- Pb5S3SeTe(100) slab (Imm2), 4.3 Å film: HISS+SOC IP 4.72 eV
- Y2BiO2 (I4/mmm), Re dopant on an Y site (Re_Y), 1 in 10: hybrid DFT (HSE06) (remark: doubtful: it includes the strain energy of another functional's geometry) ΔE_sub 8.84 eV